First-principles data

low-density a-InGaZnO4 model with ρ = 5.24 g·cm⁻³, Zn atom (bonded to 4 O; 2.45 Å from the defect) at interstitial H (charge -1; as H on metal; nearest metals In at 1.8 Å, Zn at 2.0 Å, Zn at 2.4 Å, Zn at 2.5 Å and In at 3.2 Å) | r2SCAN (remark: not checked against measurements; a learned potential made the glass; usually not the lowest form at this charge; without the cell's charged background, about 0.2 eV higher per unit of positive charge; with the core hole its sign may differ) | Zn 1s BE shift (initial state only) vs. mean Zn BE of the defect-free film 0.07 eV | Zn 1s binding energy shift in the initial-state approximation, relative to the same atom without the defect -0.10 eV
amorphous SiO2 surface bearing 4.1 OH groups per nm², reaction [C2H3O2]* + TiCl4 → Cl* + [C2H3O2]TiCl3 at a full inhibitor layer of acetic acid (bound by AcOH + OH* → C2H3O2* + H2O; 3.4 per nm²), 1.45 nm² of surface per supercell | rev-vdW-DF2//r2SCAN+rVV10 (remark: not checked against measurements; one patch of a glass that a learned potential made; the separated products may be too high; the slab has a lower form) | ΔEr for non-interacting reactants going to non-interacting products 0.25 eV